Cu$_{2}$SrO$_{3}$ (Cmmm) | r²SCAN-L | density of states within about 0.2 eV of the Fermi level: 0.323 states/eV per atom
ordered GaTeCl$_{0.5}$Br$_{0.5}$ (P-1), P-1 order with 100% unlike pairs | r²SCANh (remark: doubtful: it includes the strain energy of another functional's geometry) | energy relative to the Cm order: -0.334 meV/atom
V2ZrS4Te2 (P-3m1) | rev-vdW-DF2 | energy of formation: -1.0 eV/atom
Cr$_{4}$Ba$_{2}$As$_{4}$N (Pmmm), spins alternating (100) planes | HSE06 | calculated band gap: 0.0 eV